At the r2SCAN + spin-orbit coupling level, zirconium cobalt boride (ZrCo$_{12}$B$_6$) [R$\bar{3}$m, no. 166] shows an anisotropy constant K of -0.33 MJ/m³ and a magnetic anisotropy energy (MAE) of -0.062 meV per magnetic atom.
At the r2SCAN + spin-orbit coupling level, MnNi$_2$Zn$_2$ intermetallic [C2/m, no. 12] shows an anisotropy constant K of 0.044 MJ/m³, a magnetic anisotropy energy (MAE) of 0.017 meV per magnetic atom, a μ₀H_a of 0.14 T, a dimensionless magnetic hardness (κ) of 0.29 and a BH_max limit of 73 kJ/m³.
At the r2SCAN + spin-orbit coupling level, TiFe4Ga3 [Pmmm] shows an anisotropy constant K of 0.30 MJ/m³, a magnetic anisotropy energy (MAE) of 0.050 meV per magnetic atom, a μ₀H_a of 0.77 T, a dimensionless magnetic hardness (κ) of 0.62 and a BH_max limit of 194 kJ/m³.
At the r2SCAN + spin-orbit coupling level, Cr$_4$CoIr$_3$ intermetallic [I4/mmm, no. 139] shows an anisotropy constant K of 4.65 MJ/m³ and a magnetic anisotropy energy (MAE) of 0.61 meV per magnetic atom.
According to r2SCAN + spin-orbit coupling, Mn3Ni4Al [I4/mmm] has an anisotropy constant K of -0.36 MJ/m³ and a magnetic anisotropy energy (MAE) of -0.032 meV per magnetic atom.
According to r2SCAN + spin-orbit coupling, Hf3Co2Au [P4/mmm] has an anisotropy constant K of 1.20 MJ/m³ and a magnetic anisotropy energy (MAE) of 0.38 meV per magnetic atom.
At the r2SCAN + spin-orbit coupling level, Sc$_2$FeGa intermetallic [P4/mmm, no. 123] shows an anisotropy constant K of -0.37 MJ/m³ and a magnetic anisotropy energy (MAE) of -0.16 meV per magnetic atom.
At the r2SCAN + spin-orbit coupling level, LaY2Co2 [C2/c] shows an anisotropy constant K of 0.070 MJ/m³ and a magnetic anisotropy energy (MAE) of 0.026 meV per magnetic atom.